Simulation summary

near-interface C_Si centre for SiO2 on the polar faces of 4H-SiC, interface model 3, interface 1: SiO2 on the (0001) Si-polar face of 4H-SiC, site 3.2 Å into the 4H-SiC, 4 C neighbours by DFT-HSE06 (remark: one site in one model; this method missed its lab check; includes rebonding) -> vertical charge transition level (charge +1 to 0) above the valence-band maximum of 4H-SiC 1.14 eV, Franck-Condon relaxation energy in charge state 0 after the vertical transition from +1 1.14 eV, configuration coordinate displacement ΔQ for the +1/0 transition 6.7 amu^½ Å